Within r²SCAN, O migration by the vacancy mechanism in In2O3 (bixbyite, charge +2) (remark: not checked against measurements) is found to have an activation energy for one hop over the second-shortest distance (2.83 Å) of 1.22 eV.
Within r²SCAN, the (001) surface plane of Zr2CoP in P2_1/m (outermost layer Zr, subsurface P) is found to have a perpendicular relaxation of the outermost zirconium atoms away from the slab's central plane of -0.31 angstrom.
The (150) surface plane of ordered PbZr0.2Ti0.8O3 in Cmm2 (outermost layer Pb5O5, subsurface ZrTi4O10, from the bulk band edges) was studied in HSE, where its E_vac − E_VBM equals 5.19 eV.
Within r²SCAN, the (001) surface of Hf4Al11Si in Pmmm (ending in 2 Al over Al) is found to have a workfunction of 4.30 eV.